DFT results

Within r²SCAN+rVV10, the short-circuited Mo(110)/Pca2_1-Hf0.5Zr0.5O2(001)/Mo(110) heterostructure (8 cation planes thick, ordered alloy, bcc Mo strained to fit the film, abrupt single-domain model, polarization counted from cubic fluorite, with Sr in place of all the outermost cations and 1 O removed for each outermost cation at its top interface) (remark: not checked against measurements; such voltages were far off in lab checks, mostly with the wrong sign) is found to have a built-in voltage (top electron barrier minus bottom, at zero displacement field) of 0.68 V.
a shorted FeCAP made of (001)-oriented Pca21 Hf0.5Zr0.5O2 and (111)-oriented, tantalum-terminated TaN electrodes (8 cation planes thick, ordered alloy, rock-salt TaN strained to fit the film, abrupt single-domain model, polarization counted from cubic fluorite, with 1/2 O removed and 1/2 F added for each outermost cation at its top interface) was studied in TASK on r²SCAN+rVV10 geometries (remark: not checked against measurements; an electrode reconstructed; such voltages were far off in lab checks, mostly with the wrong sign), where its built-in voltage (top electron barrier minus bottom, at zero displacement field) equals 0.08 V.